Calculated properties

According to r²SCAN, N-vacancy defect near the interface between SiO2 and GaN(1-100) (d = 4.4 Å from interface 1 into GaN, NN: 4 Ga) (remark: one site in one model; shallow levels aren't counted) has a stable charge state at the VBM of GaN of 1 e and a lowest-energy charge state with the Fermi level at the GaN CBM of 0.00 e.